First-principles data

antiperovskite GaCo3N; r2SCAN meta-GGA; unscreened Drude plasma energy: 3.09 eV; lowest plasmon excitation energy: 16.38 eV; solar absorptivity of the opaque material: 51 %; daylight transmission at 10 nm thickness: 29 %; average interband ε₂ between 800 and 2500 nm: 20